GGA-PBEsol predicts that ordered In₀.₄Al₀.₆P₀.₂As₀.₈ (I4̄m2, tetragonal) has a volume of 24.3 Å³/atom.

HSE06 predicts that VCo3Ga4 (P4/mmm) has a B0 of 191 GPa.